{"compound": "rhombohedral bismuth(III) telluride", "system": "silicon dopant on a bismuth site (Si_Bi), with the pure elements as reservoirs", "method": "HSE", "remark": "not checked against measurements", "formation energy with Fermi level in mid gap [eV]": 1.23, "most stable charge with Fermi level in mid gap [e]": -1, "formation energy with Fermi level at valence band top (charge +1) [eV]": 0.87, "formation energy with Fermi level at valence band top (charge -1) [eV]": 1.66}
{"compound": "InAl3As4", "space_group": "P-43m, no. 215", "system": "interstitial palladium (Pd_i), an ordered alloy, with the pure elements as reservoirs", "method": "HSE", "remark": "a lower state may be missing; a hybrid suits this metal reservoir poorly; not checked against measurements", "formation energy with Fermi level in mid gap [eV]": 0.37, "most stable charge with Fermi level in mid gap [e]": 0.00, "formation energy with Fermi level at valence band top (charge +1) [eV]": 0.29, "formation energy with Fermi level at valence band top (charge 0) [eV]": 0.37}
{"compound": "GaAl3P4", "space_group": "P-43m, no. 215", "system": "strontium dopant on a gallium site (Sr_Ga), an ordered alloy, with the pure elements as reservoirs", "method": "r2SCAN with HSE06 band edges", "remark": "not converged with the cell's size; not checked against measurements", "formation energy with Fermi level in mid gap [eV]": 1.32, "most stable charge with Fermi level in mid gap [e]": -1}
{"compound": "MgZn3Se4", "space_group": "P-43m, no. 215", "system": "strontium dopant on a magnesium site (Sr_Mg), an ordered alloy, with the pure elements as reservoirs", "method": "r2SCAN with HSE06 band edges", "remark": "not converged with the cell's size; not checked against measurements", "formation energy with Fermi level in mid gap [eV]": -0.12, "most stable charge with Fermi level in mid gap [e]": 0.00}